DFT results

compound & space group & method & remark & near-Fermi-level density of states (DOS, window half-width ≈ 0.4 eV) [states/eV per atom] \\
\hline
Ga₅HfMg₂ & C2/m & LDA (VWN) & doubtful & 0.383 \\
RhCu & I41/amd & BEEF-vdW & - & 1.183 \\